Formula & Symmetry & Case & Theory & Remark & Result & experiment \\
\hline
Sn3GeSi8 & Cm & -1.5% uniaxial strain along [001] & DFT-r2SCAN & - & calculated band-gap energy 0.00 eV & - \\
chalcopyrite silver indium telluride & - & +1% biaxial strain in the (100) plane & HSEsol & - & calculated E_g (direct) 0.863 eV & unstrained AgInTe2 (I-42d): smallest direct gap = 1.12 eV (300 K, absorption) \\
CrHfF6 & I4/mmm & at 3 GPa & N12 & - & magnetic moment 0.50 μB/atom & - \\
Hf2TiPd4P4 & Pm & -2.25% uniaxial strain along [001], other dimensions held & DFT-r2SCAN & - & E_strain 8.054 meV atom⁻¹; applied uniaxial stress (σ > 0 for tension) -7.219 GPa & - \\
carbon dioxide-III & - & at 2 GPa & HSE06+BSE & - & E_b (lowest direct exciton) 4.703 eV; n_BSE(589 nm) 1.560 & CO2 (solid, Pa-3) at ambient pressure: refractive index = 1.41 (at 589 nm) \\
cubic SrVO3 & Pm-3m & +2.25% shear strain between [110] and [001] & revTPSS & doubtful & E_strain 2.129 meV atom⁻¹; shear stress 2.656 GPa & - \\
KLiCdS2 & C2/m & - & DFT-PBEsol & - & electron band mass 0.27 m₀ & - \\
Ti2Pt3 & Immm & - & DFT-r2SCAN & - & formation energy -0.99 eV per atom & - \\
Rb2Li2ZrSe4 & C222 & - & DFT-PBEsol & without LO-TO splitting & ω_max(Γ) 424 cm^-1 & - \\
ZnLa2MnO6 & R-3 & - & optPBE-vdW & - & magnetic moment 0.30 μB/atom & - \\
TaSn3S2Se6 & P3m1 & - & SevenNet-0 (machine-learned potential) & doubtful: it includes the strain energy of another functional's geometry & formation energy -0.46 eV per atom & - \\
WPtS3Se & Pm & - & r2SCAN+rVV10 & - & optical reflectivity at a wavelength of 589 nm 37.81 %; real refractive index (589 nm) 2.753; k (589 nm) 1.903; real refractive index (193 nm) 1.930; k (193 nm) 1.765 & - \\